r²SCAN+rVV10 run on trigonal Au4MoTe4 (P3, No. 143) finished: theoretical density = 10.77 g cm⁻³, E_hull (compound itself excluded from the hull) = 94 meV/atom, cohesive energy = 3.52 eV atom⁻¹, DOS at EF = 0.29 per eV per atom
PBEsol+DMFT at 600 K, paramagnetic run on triclinic HoCr2O5 (P-1, No. 2) (remark: 4f moments left out; 4f levels left out) finished: largest instantaneous local magnetic moment along one axis from DMFT = 3.07 μB, largest PM-state long-lived site magnetic moment along one axis calculated with DMFT = 2.90 μB, calculated energy gap of the paramagnetic state from dynamical mean-field theory = 0.9 eV
r2SCAN meta-GGA run on Hf6V2Ge (Amm2) finished: calculated band gap = 0.00 eV
r2SCAN meta-GGA run on BaTiP2 (P-3m1) finished: E_f = -0.97 eV atom⁻¹